First-principles data

Calculations on scandium rhodium germanide (ScRhGe) [P-62m] with r²SCAN yield a nearest neighbours (Rh–Ge) of 2.51 Å and a nearest neighbours (Sc–Ge) of 2.77 Å.